formula, space group, system, functional, electron work function [eV]
monoclinic TiTaMo (001), #12, -, r²SCAN, 3.60
hexagonal Ho₅Si₃C (101̄2), #193, -, r²SCAN, 3.38
monoclinic Ca₃CoC₄ (100), #12, non-spin-polarized, r²SCAN, 2.47
tetragonal Nb₃Al₂ (101), #127, -, r²SCAN, 3.88
KCd2Ge2, I4/mmm, (102) surface, r²SCAN, 3.36
orthorhombic Mn₅Co₃ (110), #65, -, r²SCAN, 3.89
RhSb, Pnma, (011) surface, r²SCAN, 4.66
orthorhombic WMoB (131), #69, -, r²SCAN, 4.74
Mg2ZrCu, I4/mmm, (116) surface, r²SCAN, 3.66
tetragonal Ta₁₁Al₄ (301), #136, -, r²SCAN, 4.24
Zr5RuSb3, P63/mcm, (11-20) surface, GGA-PBEsol, 3.79
La3Au4, R-3, (11-20) surface, r²SCAN, 3.10
A15 Ti₃Ir (210), #223, -, r²SCAN, 4.01
A15 W3Si, Pm-3n, (221) surface, r²SCAN, 4.30
Nb5GaSn2, I4/mcm, (411) surface, r2SCAN+rVV10, 4.23
orthorhombic LaYbSe₃ (011), #63, -, r2SCAN+rVV10, 6.08
tetragonal FeCoPt₂ (111), #123, -, r²SCAN, 4.95
tetragonal TiPt₂Cu (111), #123, -, r2SCAN+rVV10, 4.87
hexagonal LaIr₃Ga₂ (112̄1), #191, -, r²SCAN, 4.31
monoclinic HgAs₂ (001), #12, -, r2SCAN+D4, 4.35
orthorhombic Zr₂Co₃Si₅ (011), #72, -, r²SCAN, 4.37
monoclinic Sc₅W₂C₇ (112), #12, -, r2SCAN+rVV10, 4.30
Co2FeAl, Fm-3m, (331) surface, r²SCAN, 4.49
Pt5B2, C2/c, (11-1) surface, r2SCAN+rVV10, 5.47